First-principles data

Task: estimate the PBEsol result for hexagonal nickel(II) telluride (at a (0001) biaxial strain of +0.5%).
Answer: unit cell dimension a 3.993 angstrom and unit cell dimension c 5.150 angstrom
As measured, unstrained NiTe (NiAs type, P63/mmc) has a = 3.957, c = 5.354 Å.